{"formula": "the reaction MoO2(C2H5)I* → MoO2(C2H4)I* + H* on Mo(110)", "xc": "optB88-vdW//rev-vdW-DF2", "remark": "the same calculation in rev-vdW-DF2 missed its lab check", "reaction barrier measured from the adsorbed reactant [eV]": 0.70}